DFT results

| Compound | Space group | System | Method | Result | expt. |
|---|---|---|---|---|---|
| Fe3Si | Fm-3m | +2.4% uniaxial strain along [001] | GGA-PBEsol | density of states within about 0.2 eV of the Fermi level 0.909 states/eV per atom; mean Fermi velocity 2.143 10⁵ m/s; spin polarisation near the Fermi level 12.68 %; largest spin moment on one atom 2.489 μB; energy relative to the unstrained cell 3.135 meV/atom; uniaxial stress, positive in tension 3.727 GPa | unstrained Fe3Si (DO3, Fm-3m): ordered moment 2.2 μB (for Fe, B site) |
| GaHf2N | R-3m, No. 166 | uniaxial strain ∥ [11-20]: -1% | GGA-PBEsol | density of states within about 0.2 eV of the Fermi level 0.342 states/eV per atom; mean Fermi velocity 5.163 10⁵ m/s; energy relative to the unstrained cell 1.198 meV/atom; uniaxial stress, positive in tension -2.478 GPa | - |